hexagonal Ni$_3$Sn(0001) surface, 8.4 Å thick layer | SevenNet-0 (machine-learned potential) | surface energy γ 1.2 J/m^2
gamma-TiCu(001) surface [P4/nmm], 5.8 Å thick layer | DFT-PBEsol | surface energy γ 2.9 J/m^2
TiTaC$_2$(11$\bar{2}$0) surface [R$\bar{3}$m], 6.2 Å thick layer | PET-OMAD-S (machine-learned potential) | surface energy γ 3.8 J/m^2
InBNSb(11$\bar{2}$0) surface [R3m], 5.4 Å thick layer | DFT-PBEsol | surface energy γ 0.7 J/m^2
rock-salt tantalum carbide(001) surface, 6.7 Å thick layer | DFT-PBEsol (remark: doubtful: it includes the strain energy of another functional's geometry) | surface energy γ 1.8 J/m^2 [experiment: TaC (phase not stated): mean surface energy 1.29 J/m² (1373 K)]
ordered Ta$_{0.5}$Nb$_{0.5}$C(10$\bar{1}$0) surface [R$\bar{3}$m], 4.5 Å thick layer | PET-MAD-S 1.6 (machine-learned potential) | surface energy γ 3.8 J/m^2
ZnTe [F-43m], (110) surface, 10.9 Å film | DFT-PBEsol (remark: doubtful: it includes the strain energy of another functional's geometry) | surface energy γ 0.4 J/m^2 [experiment: surface energy 0.56 J/m² ((110) face, fracture energy, fracture experiments)]
Al6P3As2Sb [C2], (100) surface, 12.0 Å film | DFT-PBEsol | surface energy γ 0.9 J/m^2
TaReSi$_4$(100) surface [C2/m], 4.0 Å thick layer | PET-MAD-S 1.6 (machine-learned potential) | surface energy γ 1.8 J/m^2
beta-gallium nitride(110) surface, 6.4 Å thick layer | DFT-PBEsol | surface energy γ 1.9 J/m^2
rock-salt zinc oxide(001) surface, 12.8 Å thick layer | DFT-r2SCAN (remark: doubtful: it includes the strain energy of another functional's geometry) | surface energy γ 0.8 J/m^2
zinc-blende GaAs [F-43m], (110) surface, 10.2 Å film | MACE-MPA-0+D3(BJ) (machine-learned potential) | surface energy γ 0.8 J/m^2 [experiment: surface energy 0.86 J/m² (zinc-blende, (110) face)]
YSc$_2$N$_3$(001) surface [Cmcm], 11.7 Å thick layer | DFT-r2SCAN | surface energy γ 1.1 J/m^2
ordered Sc$_{0.25}$Al$_{0.75}$N(010) surface [Cm], 8.1 Å thick layer | DFT-PBE | surface energy γ 1.7 J/m^2
RuCoAl$_2$(110) surface [P4/mmm], 10.3 Å thick layer | DFT-PBEsol | surface energy γ 2.5 J/m^2
t-hafnium oxide(100) surface, 3.6 Å thick layer | DFT-PBEsol (remark: doubtful: it includes the strain energy of another functional's geometry) | surface energy γ 1.0 J/m^2
manganese aluminum boride MAB phase(100) surface [Cmmm], 7.2 Å thick layer | SevenNet-0 (machine-learned potential) | surface energy γ 2.5 J/m^2
NiFe(11$\bar{2}$0) surface [P$\bar{6}$m2], 5.0 Å thick layer | DFT-PBE | surface energy γ 2.2 J/m^2
ordered Ta$_{0.5}$Nb$_{0.5}$N(100) surface [Amm2], 10.3 Å thick layer | PW91 (remark: doubtful: it includes the strain energy of another functional's geometry) | surface energy γ 3.0 J/m^2
gallium phosphide(11$\bar{2}$0) surface [R$\bar{3}$m], 3.9 Å thick layer | DFT-PBE | surface energy γ 0.7 J/m^2 [experiment: GaP (F-43m): surface energy 1.5 J/m² (single crystal, (110) face, indentation bend fracture)]
Si$_2$GeN$_4$(010) surface [P2$_1$/m], 4.5 Å thick layer | DFT-PBEsol (remark: doubtful: it includes the strain energy of another functional's geometry) | surface energy γ 2.7 J/m^2
Nb₂MoCN₂ [P6̄m2], (112̄0) surface plane, 5.9-Å-thick slab | DFT-PBE | surface energy γ 2.6 J/m^2
NiAu(10$\bar{1}$0) surface [R$\bar{3}$m], 6.5 Å thick layer | DFT-PBEsol (remark: doubtful: it includes the strain energy of another functional's geometry) | surface energy γ 1.7 J/m^2
Cd$_5$HgSe$_3$Te$_3$(010) surface [Cm], 6.7 Å thick layer | PET-OMat-S+D3(BJ) (machine-learned potential) | surface energy γ 0.4 J/m^2
Zr$_3$Si$_2$(100) surface [P4/mbm], 3.6 Å thick layer | DFT (LDA) (remark: doubtful: it includes the strain energy of another functional's geometry) | surface energy γ 2.6 J/m^2
monoclinic tantalum ditelluride(010) surface [C2/m], 5.4 Å thick layer | DFT-PBE (remark: doubtful: it includes the strain energy of another functional's geometry) | surface energy γ 0.4 J/m^2
CoTi(110) surface [Pm$\bar{3}$m], 6.2 Å thick layer | MEAM (force field) | surface energy γ 2.9 J/m^2
ordered Ge$_{0.5}$Sn$_{0.5}$C(11$\bar{2}$0) surface [R3m], 5.1 Å thick layer | DFT-PBE | surface energy γ 0.6 J/m^2
CoNiGeSi(110) surface [Pmm2], 6.7 Å thick layer | DFT-r2SCAN | surface energy γ 1.1 J/m^2
Ta [Im-3m], (001) surface, 13.3 Å film | DFT-PBEsol (remark: doubtful: it includes the strain energy of another functional's geometry) | surface energy γ 2.7 J/m^2 [experiment: Ta (Im-3m): mean surface energy 2.5 J/m² (solid at melting point)]
BaSn(001) surface [Cmcm], 14.2 Å thick layer | DFT-PBE | surface energy γ 0.5 J/m^2
cubic SrF2 [Fm-3m], (110) surface, 4.1 Å film | DFT-r2SCAN | surface energy γ 0.6 J/m^2 [experiment: SrF2 (fluorite, Fm-3m): surface energy 0.356 J/m² (controlled cleavage)]